DFT results

ZrTiO4 in P2_1/m / LDA / volume per atom: 10 Å3/atom